HSE06@PBE predicts that a 2D sheet of SnSb2Te4 has an ionisation energy of 4.78 eV.
MS2 predicts that a 2D sheet of Hf3SeS5 has an ionisation energy of 6.41 eV.
DFT-PBEsol predicts that a 2D sheet of Zn2PBr (remark: doubtful) has an ionisation energy of 4.35 eV.
HSEsol predicts that a sheet of PbSc2Te4 has an ionisation energy of 5.72 eV.